Simulation summary

- UCl4F [I4/m, tetragonal]: r²SCAN+rVV10 shear modulus μ 11 GPa, Young modulus 27 GPa
- RuSb7As24Te48 [Cm, monoclinic]: r²SCAN+rVV10 shear modulus μ 14 GPa, Young modulus 35 GPa
- BaMg5Ga2 [Immm]: r²SCAN shear modulus μ 27 GPa, Young modulus 66 GPa
- Na4SiO4 [P-1]: r²SCAN shear modulus μ 35 GPa, Young modulus 89 GPa
- Rh6VTi5 [Immm, orthorhombic]: r²SCAN shear modulus μ 79 GPa, Young modulus 210 GPa
- NbCoRu [I4mm]: r²SCAN shear modulus μ 93 GPa, Young modulus 244 GPa
- CrKO2 [P63/mmc, hexagonal]: r²SCAN shear modulus μ 78 GPa, Young modulus 196 GPa
- MoV3O6 [R32, rhombohedral]: r²SCAN shear modulus μ 61 GPa, Young modulus 168 GPa
- TlHg4Se5 [R3m]: r²SCAN shear modulus μ 8 GPa, Young modulus 22 GPa
- NaTlS3 [Cm]: r²SCAN+rVV10 shear modulus μ 11 GPa, Young modulus 29 GPa
- BaPm2F8 [C2/m]: r²SCAN+rVV10 shear modulus μ 30.5 GPa, Young modulus 81.6 GPa
- CuY7I12 [R-3, rhombohedral]: r²SCAN+rVV10 shear modulus μ 17 GPa, Young modulus 42 GPa